DFT results

Pd_Ti substitutional defect in amorphous Ru50Ti50 (arithmetic mean over sites) was studied in r2SCAN (remark: a learned potential made the glass), where its Bader charge of Pd equals -0.80 e, its Bader volume of Pd equals 17.6 Å³, its magnetic moment of Pd equals 0 μB and its distance from Pd to its nearest atom equals 2.45 Å. Pd migration by the interstitial mechanism in Ta2C (space group P-3m1) was studied in r2SCAN, where its Bader charge of Pd (in the lowest state) equals -1.56 e, its magnetic moment of Pd (in the lowest state) equals 0 μB, its relaxation volume (in the lowest state) equals 19.8 Å³ and its shortest Pd-Ta distance (in the lowest state) equals 2.31 Å. Pd on W's site in amorphous Ru46W28N26 (mean over sites) was studied in r2SCAN (remark: a learned potential made the glass), where its Bader charge of Pd equals -0.04 e, its Bader volume of Pd equals 15.2 Å³, its magnetic moment of Pd equals 0 μB and its distance from Pd to its nearest atom equals 2.20 Å. Pd_Ta substitutional defect in amorphous Ta50N32O18 (arithmetic mean over sites) was studied in r2SCAN (remark: a learned potential made the glass), where its Bader charge of Pd equals -0.43 e, its Bader volume of Pd equals 16.7 Å³, its magnetic moment of Pd equals 0 μB and its distance from Pd to its nearest atom equals 2.19 Å. Within r2SCAN, Pd migration by the vacancy mechanism in ZrSi2 (space group Cmcm) (on Si's site, paired with a vacancy of Si, axes c < a < b) is found to have a Bader charge of Pd (at the transition state) of -0.71 e, a magnetic moment of Pd (at the transition state) of 0 μB, a relaxation volume (at the transition state) of 0.5 Å³, a shortest Pd-Si distance (at the transition state) of 2.49 Å and a shortest Pd-Zr distance (at the transition state) of 2.73 Å. Within r2SCAN on r2SCAN+rVV10 geometries, a surface Pd atom (bonded to 9 Pd, and to In of the adsorbate; level with the adsorbate-free surface's top heavy atom; one of 3 alike) beside reacted InMe3 (split into CH3In (on Pd) and 2 × CH3 (on Pd)) on bare (111)-oriented palladium surface (adsorbed at an areal density of 0.95/nm²) (remark: other products may be lower) is found to have a Bader charge of Pd (ground state) of -0.16 e, a Bader charge of Pd (with the core hole, counting its charge) of 0.06 e and a range of the initial-state Pd 3d5/2 shifts over the like atoms (highest less lowest) of 0.10 eV. Palladium hopping between interstitial positions in NZr (space group Fm-3m) was studied in r2SCAN, where its Bader charge of Pd (at the transition state) equals -0.18 e, its magnetic moment of Pd (at the transition state) equals 0 μB, its relaxation volume (at the transition state) equals 24.9 Å³, its shortest Pd-N distance (at the transition state) equals 2.01 Å and its shortest Pd-Zr distance (at the transition state) equals 2.28 Å. Pd migration by the vacancy mechanism in Mo3Al (space group Pm-3n) (on Mo's site, paired with a vacancy of Mo) was studied in r2SCAN, where its Bader charge of Pd (at the transition state) equals -1.28 e, its magnetic moment of Pd (at the transition state) equals 0 μB, its relaxation volume (at the transition state) equals -0.5 Å³, its shortest Pd-Mo distance (at the transition state) equals 2.57 Å and its shortest Pd-Al distance (at the transition state) equals 2.59 Å.